| compound | symmetry | case | method | remark | result |
|---|---|---|---|---|---|
| Sr2Pt4CuAl3 | P-4m2 | Ga substituting for Al (4-fold site), 1 in 12 | DFT-LDA | - | mean density of states in a window of roughly ±0.4 eV centred on E$_F$ 0.445 states/eV per atom |
| Ca2Ir4Ga3Al | P-4m2 | - | r2SCAN meta-GGA | - | mean density of states in a window of roughly ±0.4 eV centred on E$_F$ 0.364 states/eV per atom |
| NiCo$_3$Mn$_4$ | P4/mmm, no. 123 | neutral Co-on-Mn antisite defect (next to 4 Co and 4 Ni), supercell of 32 atoms | r2SCAN meta-GGA | - | mean density of states in a window of roughly ±0.4 eV centred on E$_F$ 0.592 states/eV per atom; spin polarisation of the electronic states near the Fermi level 49.72 %; total magnetization of the cell 70.18 μB; maximum atom-resolved spin moment 3.530 μB |
| In$_3$S$_4$ | I4$_1$/amd, no. 141 | Bi at the In position (4-fold site), 1 out of 12 | r2SCAN+rVV10 | - | mean density of states in a window of roughly ±0.4 eV centred on E$_F$ 0.291 states/eV per atom |
| AlTi$_2$C | R3m, no. 160 | vanadium at the Ti position (site 1 of 2), 1 out of 14 | DFT (PBEsol) | - | mean density of states in a window of roughly ±0.4 eV centred on E$_F$ 0.441 states/eV per atom |
| La2AuGe | P21/m | - | HSE06 hybrid DFT | - | mean density of states in a window of roughly ±0.4 eV centred on E$_F$ 0.775 states/eV per atom |
| TiCrC | P-62m | B substituting for C (9-fold site), 1 in 9 | r2SCAN meta-GGA | doubtful: the average over energy may be far from the value at the Fermi level itself, and can even change the other way | mean density of states in a window of roughly ±0.4 eV centred on E$_F$ 0.321 states/eV per atom |
| Ga$_2$Co$_3$Fe$_3$ | Pmmm, no. 47 | neutral Ga-on-Fe antisite defect (next to 6 Co and 2 Fe), supercell of 32 atoms | r2SCAN meta-GGA | - | mean density of states in a window of roughly ±0.4 eV centred on E$_F$ 0.520 states/eV per atom; spin polarisation of the electronic states near the Fermi level -34.95 %; total magnetization of the cell 44.45 μB; maximum atom-resolved spin moment 2.969 μB |